Q: What does HSE06 give for GeSeS (space group P21/c)?
A: The calculated band gap is 2.80 eV.